Computed values

β-MoSi2 [#180], Cl(Si) / r²SCAN / nearest-neighbour Cl–Mo distance, charge state -1 2.44 Å / magnitude of the Cl displacement from its lattice site for defect charge -1 0.31 Å / nearest-neighbour Cl–Mo distance, charge state -3 2.37 Å / magnitude of the Cl displacement from its lattice site for defect charge -3 0.32 Å